DFT results

compound	case	functional	remark	greatest force pulling the Cl back [eV/Å]	rise of the Cl at the greatest force [Å]	angle of its flight from the normal (as the Cl comes clear) [degrees]	kinetic energy of its lateral motion (as the Cl comes clear) [eV]	kinetic energy of the slab (as the Cl comes clear) [eV]	largest displacement in the slab (as the Cl comes clear) [Å]
(110) surface of copper, initially bare, with 1.4 chlorine atoms added per square nanometer	recoil ejection of Cl from the surface, PKA: outermost Cl with 2 Cl–Cu bonds to the surface, E_PKA = 4.014 eV, direction: outward normal, cell: 0.72 nm², temperature: 0 K, one trajectory	r2SCAN molecular dynamics	the fragment may still share charge with the slab where its flight was stopped	2.00	0.67	0	0.00	0.09	0.15
Cl-modified (100) Si (2×1 reconstruction, starting termination of 1 OH + 1 H per dimer, OH on one side of the row only, 3.4 Cl-for-OH substitutions per nm²)	recoil ejection of Cl from the surface, individual trajectory of chlorine recoiling perpendicularly outward from the very top of the slab, initial kinetic energy 5.035 eV, 1 Cl–Si bond to the surface, 0 K, 1.18 nm² cell	r2SCAN molecular dynamics	-	2.64	0.60	20	0.06	0.35	0.26